1. In2GaP2As (P3m1): GGA-PBEsol formation energy from the elements -0.24 eV/atom
2. PdPtFe2 (#47): GGA-PBEsol formation energy from the elements -0.12 eV/atom
3. HfNb2TiO8 (Pm): LDA (remark: doubtful: it includes the strain energy of another functional's geometry) formation energy from the elements -3.44 eV/atom
4. GaIn5As6 (#6): revPBE (remark: doubtful: it includes the strain energy of another functional's geometry) formation energy from the elements -0.27 eV/atom